Calculated properties

TaWCoPb (P4/nmm) | r2SCAN | rigidity modulus 36 GPa | Young's modulus 94 GPa
La15Pt44B16 (P4/mmm) | r2SCAN | rigidity modulus 55 GPa | Young's modulus 148 GPa